{"compound": "α-BiI", "space_group": "C2/m", "system": "started as C2/m (form 2)", "method": "MACE-MPA-0 (machine-learned potential)", "remark": "doubtful: it includes the strain energy of another functional's geometry", "energy per atom referenced to form 1 in space group C2/m [meV atom⁻¹]": 3.56}
{"compound": "gold monoselenide (AuSe)", "space_group": "No. 225", "method": "r²SCAN+rVV10", "remark": "doubtful: it includes the strain energy of another functional's geometry", "energy per atom referenced to form 1 in space group C2/m [meV atom⁻¹]": 140.4}